La3Pt3As4 in I-43d by DFT-PBEsol → formation enthalpy -1.03 eV per atom